Computed values

| crystal | system | theory | mean net Bader charge of Ta [e] | mean net Bader charge of Hf [e] | mean net Bader charge of Zr [e] | mean net Bader charge of Ca [e] | mean net Bader charge of O [e] |
|---|---|---|---|---|---|---|---|
| Hf0.5Zr0.5O2:(Ca,Ta) in the polar Pca2₁ phase, on 3.12% and 6.25% of cation sites respectively | stress-free, one quasi-random Zr15Hf14Ta2CaO64 cell | r²SCAN+rVV10 | 3.04 | 2.73 | 2.69 | 1.58 | -1.35 |